DFT results

At the DFT-PBEsol level, W₃Fe (space group Fm3̄m, #225) (remark: not the ground state) shows a total magnetic moment per atom of 0.46 μB per atom.

At the DFT-PBEsol level, Y₂Se₃ (space group Fddd, #70) (on the lattice of Y2S3) shows a lowest optical phonon frequency at Γ (imaginary shown as negative) of 42.55 1/cm.

According to DFT-PBEsol, MgFeNi₂C (space group P4/mmm, #123) has an isotropic aggregate VS of 3.950 km s⁻¹ and a Debye temperature from elastic constants of 596.5 K.

At the TM level, Pb2SnGeAs4 (space group I-4) (remark: doubtful: it relaxed to a cell whose proportions differ from the given one's by over 8%) shows a volume of 26.3 Å³/atom.